DFT results

H at an interstitial site in low-density amorphous InGaZnO4, ρ = 5.24 g cm⁻³, 168-atom sample no. 8 by HSE06 + transition-state theory with r²SCAN prefactors (remark: a learned potential made the glass; the activation energy is too high, to judge by measurements) -> log10 of the defect diffusivity in cm²/s, charge +1, 100 °C -19.4, log10 of the defect diffusivity in cm²/s, charge +1, 200 °C -15.9, log10 of the defect diffusivity in cm²/s, charge +1, 300 °C -13.6, log10 of the defect diffusivity in cm²/s, charge +1, 400 °C -11.9